{"compound": "LaAu₂AlGe (lanthanum gold aluminum germanide)", "space_group": "P4/nmm", "method": "r2SCAN", "mean atomic volume [Å^3/atom]": 20.8}
{"compound": "VO₂(M2)", "lab value": "VO2 (P21/c): refractive index = 2.76 (at 3400 nm)", "method": "r2SCAN+U shifted to the HSE06 gap", "refractive index for 589 nm light polarised parallel to the b-axis": 2.93, "refractive index at 589 nm in a direction 33° from the a axis": 3.10, "principal index of refraction at λ = 589 nm with vibration direction 33° from c": 3.27}
{"compound": "Pd-Cu compound Pd₃Cu₅", "space_group": "Cmmm", "method": "r2SCAN", "ħω_p (intraband, unscreened) [eV]": 6.39, "smallest eigenvalue of the unscreened plasma frequency tensor [eV]": 6.22, "LSPR quality factor −ε′/ε″ (λ = 633 nm)": 0.53, "solar absorptivity of the opaque material [%]": 34, "luminous transmittance T_lum for a 10 nm thin film [%]": 28, "hyperbolic bandwidth [eV]": 0.00}
{"compound": "SrMnF₄ (strontium manganese fluoride)", "space_group": "Cmc2₁", "method": "r2SCAN+U", "occupation n_3d per Mn atom": 5.2, "occupied Mn 3d band centre relative to the VBM [eV]": -1.65, "occupation n_2p per F atom": 5.8, "occupied F 2p band centre relative to the VBM [eV]": -4.15}
{"compound": "RbTlNiBr₆ (rubidium thallium nickel bromide)", "space_group": "P312", "method": "r2SCAN+U+rVV10", "Ni atomic magnetic moment μ(Ni) [Bohr magnetons]": 1.65, "Br atomic magnetic moment μ(Br) [Bohr magnetons]": 0.04}
{"compound": "Tl₂AgTaS₄ (thallium silver tantalum sulfide)", "space_group": "P2₁/c", "method": "r2SCAN+rVV10", "occupation n_6s per Tl atom": 1.9, "occupied Tl 6s band centre relative to the VBM [eV]": -3.99, "occupation n_6p per Tl atom": 0.9, "occupation n_4d per Ag atom": 9.8, "occupied Ag 4d band centre relative to the VBM [eV]": -3.24, "occupation n_5d per Ta atom": 3.6}
{"compound": "TiNb₂As (titanium niobium arsenide)", "space_group": "I4̄", "method": "r2SCAN", "remark": "metallic, and in good metals electrons carry most of the heat", "B/G": 2.90, "compressional wave velocity [km s⁻¹]": 5.82, "sound velocity vT (shear mode) [km s⁻¹]": 2.83, "average acoustic velocity [km s⁻¹]": 3.18, "Debye temperature θD [K]": 368, "minimum lattice thermal conductivity [W/m-K]": 0.97}
{"compound": "La-Pd-Al compound LaPd₂Al₁₀", "space_group": "Fmmm", "method": "r2SCAN", "minimum palladium–aluminum bond distance d_min [Å]": 2.61, "shortest Al–Al bond length [Å]": 2.67, "minimum lanthanum–aluminum bond distance d_min [Å]": 3.20}
{"compound": "Y₇Ta₃O₁₈ (yttrium tantalum oxide)", "space_group": "P1̄", "method": "r2SCAN", "24 component of the elastic stiffness tensor in Voigt notation [GPa]": -7.5, "25 component of the elastic stiffness tensor in Voigt notation [GPa]": -6.2, "26 component of the elastic stiffness tensor in Voigt notation [GPa]": 15.4, "34 component of the elastic stiffness tensor in Voigt notation [GPa]": -8.6, "35 component of the elastic stiffness tensor in Voigt notation [GPa]": -4.1, "36 component of the elastic stiffness tensor in Voigt notation [GPa]": -18.2}
{"compound": "Rh₂AlSi₂ (rhodium aluminum silicide)", "space_group": "P3̄m1", "method": "r2SCAN", "bulk modulus B0 [GPa]": 180}
{"compound": "ZnAuF5", "space_group": "P-1", "method": "r2SCAN", "hole effective mass at 4° from the a axis [m_0]": 0.98, "hole effective mass along a direction 15° from [111] [m_0]": 4.5, "hole effective mass along a direction 6° from [011̄] [m_0]": 11}
{"compound": "Gd₃AcV₄O₁₆ (gadolinium actinium vanadium oxide)", "space_group": "C222", "method": "r2SCAN", "density-of-states mass of conduction electrons [m_0]": 0.92, "CB effective density of states at 300 K [cm^-3]": 2.2e+19, "CB1–CB2 separation within the CBM spin channel [eV]": 0.31, "exchange splitting between the conduction band minima of the two spin channels [eV]": 0.04, "mh [m_0]": 3.9, "mh* (DOS) [m_0]": 11}